Compound	Space group	System	Method	Result	experiment
hexagonal RbK₃Pt₂C₄	P6₃mc, No. 186	-	r2SCAN meta-GGA	density ρ 4.38 g/cm^3; energy relative to the most stable decomposition products 32 meV per atom; atomization energy per atom 4.66 eV/atom	-
scheelite-type thorium germanate	-	-	r2SCAN meta-GGA	density ρ 7.99 g/cm^3; energy relative to the most stable decomposition products -8 meV per atom; atomization energy per atom 6.55 eV/atom	density 7.98 g/cm³ (scheelite (α), directly measured density)
tetragonal PrPd₂As₂	I4/mmm, No. 139	-	r2SCAN meta-GGA	density ρ 8.70 g/cm^3; energy relative to the most stable decomposition products 26 meV per atom; electronic density of states at the Fermi level N(E_F) 0.28 per eV per atom	-
trigonal PtSeS	P3m1, No. 156	-	r²SCAN+rVV10	density ρ 8.56 g/cm^3; energy relative to the most stable decomposition products 11 meV per atom	-
trigonal TlCu₄Br₅	P3m1, No. 156	-	r²SCAN+rVV10	density ρ 5.83 g/cm^3; atomization energy per atom 3.04 eV/atom	-
monoclinic Li₃RuO₄	P2/c, No. 13	-	r2SCAN meta-GGA	density ρ 4.35 g/cm^3; energy relative to the most stable decomposition products -23 meV per atom; atomization energy per atom 4.61 eV/atom	-
CsPbO(CO3)	P1	-	r2SCAN meta-GGA	density ρ 5.60 g/cm^3; atomization energy per atom 4.71 eV/atom	-
monoclinic Ag₂Ga₃Cl₁₃	Cm, No. 8	-	r²SCAN+rVV10	density ρ 2.98 g/cm^3; atomization energy per atom 2.90 eV/atom	-
rhombohedral K₂SrCr₂O₈	R3̄m, No. 166	-	r²SCAN+rVV10	density ρ 3.50 g/cm^3; energy relative to the most stable decomposition products -14 meV per atom; atomization energy per atom 5.01 eV/atom	-
SrSiB2O6	Cc	-	GGA-PBE	density ρ 3.54 g/cm^3; energy relative to the most stable decomposition products 89 meV per atom; atomization energy per atom 6.40 eV/atom	-
monoclinic Li₂Ni₂Tc₂O₇	C2/m, No. 12	-	r²SCAN+U	density ρ 5.68 g/cm^3; energy relative to the most stable decomposition products 63 meV per atom	-
rhombohedral Ir₃S₈	R3̄, No. 148	-	r2SCAN meta-GGA	density ρ 7.53 g/cm^3; energy relative to the most stable decomposition products -13 meV per atom; atomization energy per atom 4.53 eV/atom	-
monoclinic KCuPdSe₅	P2₁/m, No. 11	-	r²SCAN+rVV10	density ρ 5.20 g/cm^3; energy relative to the most stable decomposition products -14 meV per atom; atomization energy per atom 3.37 eV/atom	-
tetragonal Ho₃Ir₂Cu₄Si₆	I4/mmm, No. 139	-	r2SCAN meta-GGA	density ρ 9.16 g/cm^3; energy relative to the most stable decomposition products 3 meV per atom; electronic density of states at the Fermi level N(E_F) 0.26 per eV per atom	-
Pd2GeS4	P4/nmm	-	r²SCAN+rVV10	density ρ 4.49 g/cm^3; atomization energy per atom 3.91 eV/atom	-
rhombohedral TlPb₇Cl₁₅	R3m, No. 160	-	r²SCAN+rVV10	density ρ 5.28 g/cm^3; atomization energy per atom 3.28 eV/atom	-
ErNi4Hg	F-43m	-	GGA-PBE	density ρ 11.60 g/cm^3; electronic density of states at the Fermi level N(E_F) 0.71 per eV per atom	-
rhombohedral Mn₄Co₄CuSn	R3̄m, No. 166	-	GGA-PBE	density ρ 8.36 g/cm^3; atomization energy per atom 4.20 eV/atom; electronic density of states at the Fermi level N(E_F) 0.82 per eV per atom	-
tetragonal KCuMnSe₂	I4̄m2, No. 119	-	r²SCAN+rVV10	density ρ 4.71 g/cm^3; energy relative to the most stable decomposition products -20 meV per atom; atomization energy per atom 3.73 eV/atom	-
TaNi6In	P4/mmm	-	r2SCAN meta-GGA	density ρ 10.97 g/cm^3; energy relative to the most stable decomposition products -13 meV per atom; atomization energy per atom 5.02 eV/atom; electronic density of states at the Fermi level N(E_F) 0.13 per eV per atom	-
cubic Au₂ZrAl	Fm3̄m, No. 225	-	r2SCAN meta-GGA	density ρ 11.77 g/cm^3; energy relative to the most stable decomposition products 27 meV per atom; electronic density of states at the Fermi level N(E_F) 0.32 per eV per atom	-
orthorhombic Tl₂Co₃Se₄	Ibam, No. 72	-	r2SCAN meta-GGA	density ρ 6.88 g/cm^3; energy relative to the most stable decomposition products 10 meV per atom; atomization energy per atom 3.50 eV/atom	-
rhombohedral Ba₂TiPoO₆	R3, No. 146	-	r²SCAN+rVV10	density ρ 7.09 g/cm^3; energy relative to the most stable decomposition products 16 meV per atom; atomization energy per atom 5.63 eV/atom	-
monoclinic Fr₄Sn₂S₅	Cm, No. 8	-	r2SCAN meta-GGA	density ρ 4.82 g/cm^3; energy relative to the most stable decomposition products 20 meV per atom	-
triclinic LiSi₂BO₆	P1, No. 1	-	r2SCAN meta-GGA	density ρ 2.66 g/cm^3	-
rhombohedral La₃Mn₂Sb₃O₁₄	R3̄m, No. 166	-	r²SCAN+U	density ρ 6.29 g/cm^3; energy relative to the most stable decomposition products -37 meV per atom	-
orthorhombic indium sulfide bromide (InSBr)	Pmmn, No. 59	-	r²SCAN+rVV10	density ρ 4.80 g/cm^3; energy relative to the most stable decomposition products 2 meV per atom; atomization energy per atom 3.28 eV/atom	-
tetragonal Li₂NiGa₄	P4/mmm, No. 123	-	r2SCAN meta-GGA	density ρ 5.47 g/cm^3; atomization energy per atom 3.03 eV/atom; electronic density of states at the Fermi level N(E_F) 0.27 per eV per atom	-
tetragonal MgOsSi	P4/nmm, No. 129	NM calculation	r2SCAN meta-GGA	density ρ 8.00 g/cm^3; atomization energy per atom 5.15 eV/atom; electronic density of states at the Fermi level N(E_F) 0.32 per eV per atom	-
tetragonal SnReF₈	P4/mmm, No. 123	-	r2SCAN meta-GGA	density ρ 5.99 g/cm^3; energy relative to the most stable decomposition products 33 meV per atom; atomization energy per atom 4.17 eV/atom	-
orthorhombic phosphorus pentachloride (PCl₅)	Pbcm, No. 57	-	r²SCAN+D4	density ρ 2.15 g/cm^3; energy relative to the most stable decomposition products 17 meV per atom	PCl5 (P4/n): density 2.119 g/cm³ (293 K)
cubic Cs₂KSrF₆	Fm3̄m, No. 225	-	r2SCAN meta-GGA	density ρ 3.74 g/cm^3; atomization energy per atom 3.86 eV/atom; electronic density of states at the Fermi level N(E_F) 0.86 per eV per atom	-